Crystal	Space group	Method	ΔHf [eV/atom]
BiSc2AlTe5	No. 194	r²SCAN+rVV10	-0.67
KMgSb	No. 129	r²SCAN+rVV10	-0.74